Sc7AlN8 [#47], substitutional P on the N site (site 1 of 4), 1/16 substitution | hybrid DFT (HSE06) | energy of substitution 3.04 eV
HfZrTaS6, substitutional P on the S site (next to 1 Hf and 2 Zr) in a sheet, 1/18 substitution | PET-OMat-S (machine-learned potential) | energy of substitution 1.87 eV
AgH4WNS4 [#82], substitutional Se on the N site, 1/4 substitution | vdW-DF (remark: doubtful: it includes the strain energy of another functional's geometry) | energy of substitution 3.45 eV
YPd2Al [#194], substitutional Cd on the Al site, 1/8 substitution | hybrid DFT (HSE06) | energy of substitution 0.95 eV
Cs2LiPO4 [#36], substitutional Pt on the Li site, 1/4 substitution | r2SCAN+D3(BJ)-ATM (remark: doubtful: it includes the strain energy of another functional's geometry) | energy of substitution 6.00 eV
FeCo5Ga6 [#12], substitutional Cd on the Ga site (next to 6 Co and 2 Fe), 1/12 substitution | WC (remark: doubtful: it includes the strain energy of another functional's geometry) | energy of substitution 1.50 eV
lithium niobite (LiNbO2), substitutional Cu on the Nb site, 1/8 substitution | DFT (r2SCAN) | energy of substitution 5.18 eV
tetragonal YC2, substitutional N on the C site, 1/16 substitution | DFT-PBEsol | energy of substitution -1.38 eV
MgHfZn11 [#2], substitutional Ag on the Zn site (site 5 of 7), 1/22 substitution | r2SCAN+SOC (remark: doubtful: it includes the strain energy of another functional's geometry) | energy of substitution 0.14 eV
Ru2Cl5Br [#38], substitutional S on the Cl site (site 1 of 3), 1/20 substitution | PET-OMAD-S (machine-learned potential) (remark: doubtful: it includes the strain energy of another functional's geometry) | energy of substitution 0.62 eV
MgRu2Ge2 [I4/mmm], Os substituting for Ru, 1 in 10 | MACE-MPA-0 (machine-learned potential) | energy of substitution 0.73 eV
Mg2In9Bi [#123], substitutional Cd on the Mg site, 1/4 substitution | DFT (r2SCAN) | energy of substitution 0.31 eV
Ba2Pd4SbBi3 [#21], substitutional Pt on the Pd site (site 2 of 3), 1/12 substitution | DFT-PBEsol | energy of substitution 0.17 eV
NbIr [#123], substitutional Ti on the Nb site, 1/16 substitution | MACE-MPA-0 (machine-learned potential) | energy of substitution -0.41 eV
Sr2AlNbO6 [#225], substitutional Bi on the Nb site, 1/4 substitution | PET-OMat-S (machine-learned potential) | energy of substitution 7.28 eV
orthorhombic GeS, substitutional Bi on the Ge site, 1/16 substitution | rVV10 (remark: doubtful) | energy of substitution 0.74 eV
BaCaS2 [#194], substitutional Pb on the Ca site, 1/8 substitution | rev-vdW-DF2 (remark: doubtful: it includes the strain energy of another functional's geometry) | energy of substitution 3.34 eV
Ta2WMo2Si3 [#15], substitutional Ti on the Ta site, 1/8 substitution | DFT-PBEsol | energy of substitution -0.52 eV
B2 IrAl, substitutional Pb on the Ir site, 1/16 substitution | SCAN (remark: doubtful: it includes the strain energy of another functional's geometry) | energy of substitution 6.89 eV
MoAl5 [P6322], Sb substituting for Mo, 1 in 8 | hybrid DFT (HSE06) | energy of substitution 4.58 eV
CaSc2Pt3 [P4/mmm], Y substituting for Ca, 1 in 4 | PET-OMAD-S (machine-learned potential) | energy of substitution -0.53 eV
chalcopyrite CuGaS2, substitutional Ta on the Ga site, 1/8 substitution | DFT (LDA) (remark: doubtful: it includes the strain energy of another functional's geometry) | energy of substitution 1.66 eV
YCuAl2 [#12], substitutional La on the Y site (20-fold site), 1/9 substitution | PET-MAD-S 1.6 (machine-learned potential) | energy of substitution 0.08 eV
Ba2Pt6BGe [R-3m], S substituting for B, 1 in 4 | hybrid DFT (HSE06) | energy of substitution 0.39 eV